Calculated properties

wurtzite GaN with Zn on 6.25% of the cation sites and Mo on 2.08% of the cation sites, stress-free, one quasi-random Ga44Zn3MoN48 cell, lowest unconstrained path found for polarization reversal in 48 formula units; r2SCAN+rVV10; volume per cation site (at the transition state) 23.37 Å³; c/a ratio (at the transition state) 1.645; theoretical band gap (at the transition state) 1.3 eV